CoVO4 (Fmm2) | DFT (r2SCAN) | mean atomic volume: 10.8 Å³/atom